| Crystal | Space group | System | Functional | D(E) averaged from about 0.2 eV below to about 0.2 eV above E<sub>F</sub> [states/eV per atom] | Spin polarization near the Fermi level [%] | Largest local spin magnetic moment μ<sub>spin</sub> [μ_B] |
|---|---|---|---|---|---|---|
| Ag<sub>3</sub>Al<sub>3</sub>Co<sub>2</sub> | P4/mmm | under an applied pressure of 10 GPa | LDA | 0.533 | 2.26 | 0.130 |